Crystal, System, Method, Remark, Result
α-cristobalite SiO2(101) surface with 4.9 single silanol groups per nm², "band of the bend of OH bonded to Ru and Si (mixed with the bend of CH bonded to two C and Ru; one mode per cell) at the reacting site after the step Ru(chd)(CO)3 → Ru(chd)(CO)2* + CO (chd = 1,3-cyclohexadiene), 1.6 nm² supercell", rev-vdW-DF2, not checked against measurements; the product may have lower forms, IR intensity per cell with the field normal to the surface 41 km/mol
clean Si(001)-(2×1) surface, "band of the bend of SiH bonded to C and two Si (mixed with the C-Si stretch of SiH2 bonded to C and Si; skeletal bend at C bonded to four Si; the highest in wavenumber of 3 such; one mode per cell) at the reacting site after the step Si2H6(g) → Si2H5* + H* (at the two atoms of one dimer (bare Si and bare C)), 2.4 nm² supercell", rev-vdW-DF2, not checked against measurements; the product may have lower forms, IR intensity per cell with the field normal to the surface 2.2 km/mol
β-Si3N4(0001) with 6.0 NH2 and 6.0 NH per nm², "band of the antisymmetric Si-N stretch of N bonded to Hf and two Si (one mode per cell) at the reacting site after the step N-H* + HfCl4 → N-HfCl3* + HCl, 1.5 nm² cell", DFT (PBEsol), "not checked against measurements; the product may have lower forms; rough, from few k-points", IR intensity per cell summed over both in-plane directions 710 km/mol
a-InGaZnO4 terminated by OH at an areal density of 6.9 nm⁻², "band of the O-H stretch of hydrogen-bonded OH bonded to Ga and In (one mode per cell) at the reacting site before the step O-GaMe2* + H2O → O-GaMe(OH)* + CH4 (earlier: GaMe3 binds at O-H and loses Me as CH4), 1.2 nm² supercell", rev-vdW-DF2, "not checked against measurements; one small patch, and a learned potential made the glass", IR intensity per cell with the field normal to the surface 4.2 km/mol